* B9C2N9 (R3m): HSE calculated least direct gap 7.05 eV
* Ba2TiTa2O6(BO3)2 (R-3, no. 148): r2SCANh calculated least direct gap 3.35 eV, calculated band gap with spin-orbit coupling 3.35 eV, density 5.86 g/cm³, energy above competing phases 21 meV/atom
* LiGaSb2 (Pca21, no. 29): HSE calculated least direct gap 0.14 eV
* lithium borocarbide (LiBC) (P63/mmc, no. 194): r²SCAN calculated least direct gap 1.61 eV